DFT results

Q: What does SevenNet-0 (machine-learned potential) give for CrMoB<sub>2</sub> (Amm2, no. 38)?
A: The ΔH<sub>f</sub> is -0.58 eV atom⁻¹.

Task: estimate the r2SCAN meta-GGA result for Zr<sub>2</sub>PdAu<sub>3</sub>Al<sub>2</sub> (P3m1, no. 156).
Answer: ΔH<sub>f</sub> -0.69 eV atom⁻¹

Q: What does DFT (PBEsol) give for RbAsH<sub>4</sub> (C2, no. 5)?
A: The ΔH<sub>f</sub> is 0.02 eV atom⁻¹.

Q: What does SCAN+rVV10 give for PS<sub>2</sub> (P-3m1, no. 164)?
A: The ΔH<sub>f</sub> is -0.08 eV atom⁻¹.

Q: What does DFT (PBEsol) give for KSnP (P6<sub>3</sub>mc, no. 186)?
A: The ΔH<sub>f</sub> is -0.37 eV atom⁻¹.

Task: estimate the MACE-MPA-0 (machine-learned potential) result for GaSiO<sub>3</sub> (P-31m, no. 162).
Answer: ΔH<sub>f</sub> -2.41 eV atom⁻¹

Q: What does BEEF-vdW give for TiMoReTe<sub>6</sub> (Cm, no. 8) (remark: doubtful: it includes the strain energy of another functional's geometry)?
A: The ΔH<sub>f</sub> is -0.24 eV atom⁻¹.

Q: What does vdW-DF3-opt1 give for Ba<sub>2</sub>Pd<sub>3</sub>Bi<sub>3</sub> (Immm, no. 71) (remark: doubtful: it includes the strain energy of another functional's geometry)?
A: The ΔH<sub>f</sub> is -0.66 eV atom⁻¹.

Task: estimate the r2SCAN+rVV10 result for HfPtS3Te (P3m1).
Answer: ΔH<sub>f</sub> -1.12 eV atom⁻¹

Task: estimate the r2SCAN-L result for Ti<sub>3</sub>TaCo<sub>4</sub>Al<sub>4</sub> (Pmm2, no. 25) (remark: doubtful: it includes the strain energy of another functional's geometry).
Answer: ΔH<sub>f</sub> -0.26 eV atom⁻¹

Task: estimate the DFT-LDA result for Mo3ReSe4Te4 (Pm) (remark: doubtful: it includes the strain energy of another functional's geometry).
Answer: ΔH<sub>f</sub> -0.36 eV atom⁻¹

Task: estimate the DFT-LDA result for GaIn<sub>3</sub>P<sub>2</sub>Sb<sub>2</sub> (Pm, no. 6) (remark: doubtful: it includes the strain energy of another functional's geometry).
Answer: ΔH<sub>f</sub> -0.10 eV atom⁻¹